CrRu3 in Pm-3m by BEEF-vdW → density of states within about 0.2 eV of the Fermi energy 1.155 states/eV per atom, mean Fermi speed 4.201 10⁵ m/s
FeNbRu$_2$ in P4/mmm by MS1 → density of states within about 0.2 eV of the Fermi energy 0.623 states/eV per atom, mean Fermi speed 3.522 10⁵ m/s, spin polarisation near the Fermi level -51.02 %, largest on-site spin moment 3.296 μB
AlSbSe$_4$ in P2/m by optB88-vdW → density of states within about 0.2 eV of the Fermi energy 0.421 states/eV per atom
CrPS$_3$ in C2/m, with the lattice vectors of CrPSe$_3$ by r²SCAN → density of states within about 0.2 eV of the Fermi energy 0.258 states/eV per atom, spin polarisation near the Fermi level 36.30 %, largest on-site spin moment 2.954 μB
Ta in Im$\bar{3}$m, +3.38% [001]/[110] shear strain by BEEF-vdW → density of states within about 0.2 eV of the Fermi energy 1.406 states/eV per atom, mean Fermi speed 5.643 10⁵ m/s, energy relative to the unstrained structure 4.725 meV atom⁻¹, shear stress τ 2.536 GPa
ZrTi2C3 in Immm, +2.4% shear strain between [100] and [001] by GGA-PBEsol → density of states within about 0.2 eV of the Fermi energy 0.153 states/eV per atom, energy relative to the unstrained structure 3.947 meV atom⁻¹, shear stress τ 4.846 GPa
TiCoAg in I4mm, at 7.5 GPa by MS-B86bl → density of states within about 0.2 eV of the Fermi energy 0.504 states/eV per atom, mean Fermi speed 2.555 10⁵ m/s
PdNi3GeSi3 in R3, -1% uniaxial strain along [11-20] by r²SCAN → density of states within about 0.2 eV of the Fermi energy 0.339 states/eV per atom, energy relative to the unstrained structure 0.427 meV atom⁻¹, uniaxial stress σ (positive in tension) -1.100 GPa